DFT results

1. A15 HgTi3: r2SCAN, from the optical spectrum plasma energy of the free electrons 2.25 eV
2. Pd9Mn2Y (P4/mmm): r2SCAN shear modulus 54 GPa, Young's modulus 144 GPa
3. chalcopyrite ZnSiAs2 (I-42d): AMSET without the carriers' screening of phonons (r2SCAN's bands fitted to HSE06's, with spin-orbit coupling) mobility of holes at 900 K by AMSET 67 cm²/(V s), peak power factor with holes at 900 K by AMSET 54.2 μW/(cm K²), Seebeck coefficient with 10¹⁹ holes per cm³ at 900 K by AMSET 440 μV/K, peak figure of merit with holes at 900 K for an assumed lattice 1.72, mobility of holes at 900 K by AMSET along the second-best axis 63 cm²/(V s), rate at which polar phonons scatter holes in the pure crystal at 900 K 45.7 per ps
4. Zr4NiZn (P4/mmm): r2SCAN volume 19 Å³ per atom